triclinic V<sub>5</sub>Ca<sub>2</sub>O<sub>14</sub> (P1, No. 1); r2SCAN+U (remark: the magnetic order is undecided); max. atomic moment: 0.75 μ_B; saturation magnetisation μ_0M_s: 0.04 T; FM stabilisation energy against the most favourable competing order: 0.0 meV per magnetic atom
rhombohedral BePt<sub>7</sub>OsSi<sub>3</sub>(12-32) slab (R3m, No. 160); DFT-r2SCAN; E<sub>surf</sub>: 2.06 J/m^2
tetragonal Ga<sub>9</sub>Zn<sub>3</sub>O<sub>16</sub> (P-4m2, No. 115); DFT-r2SCAN; shear elastic modulus: 81 GPa; tensile modulus: 213 GPa
rhombohedral Nb<sub>2</sub>Au<sub>3</sub>Cu<sub>3</sub>Te<sub>8</sub> (R3m, No. 160), temperature: 600, bands: hse06, carriers: holes, doping: 19; strained cells' stresses (r2SCAN); longitudinal elastic constant supplied to AMSET: 59 GPa
tetragonal PtOsZr<sub>2</sub>Sb<sub>2</sub> (P-4m2, No. 115); DFT-r2SCAN; D<sub>calc</sub>: 10.48 g/cm^3; energy above the convex hull of competing phases: -139 meV per atom; cohesive energy E<sub>c</sub>: 5.98 eV atom⁻¹
anduoite (RuAs<sub>2</sub>); perturbation theory (r2SCAN); ε<sub>∞</sub> (AMSET input): 19.8
tetragonal In<sub>2</sub>ZnGeP<sub>4</sub> (I-42m, No. 121); DFT-r2SCAN; formation enthalpy: -0.30 eV atom⁻¹
LaCu2AlTe4 (I-42m); HSE06+D3; computed electronic band gap: 0.33 eV
PdBr2 (R-3); derived from AMSET without the carriers' screening of phonons (r2SCAN's bands fitted to HSE06's, with spin-orbit coupling), and from the phonons' Boltzmann equation (r2SCAN+rVV10); ZT_max (n-type, T = 600 K, κ<sub>ph</sub> scaled from 300 K): 0.66
rhombohedral Be<sub>4</sub>Hf<sub>3</sub>C<sub>5</sub> (R-3m, No. 166); DFT-PBEsol; shear elastic modulus: 202 GPa; tensile modulus: 469 GPa
rhombohedral ordered Ga<sub>0.2</sub>Al<sub>0.8</sub>N (R3m, No. 160); DFT-r2SCAN; computed electronic band gap: 3.50 eV
cubic AgSe (Pa-3, No. 205); DFT-r2SCAN; magnetization M: 0.00 Bohr magnetons per atom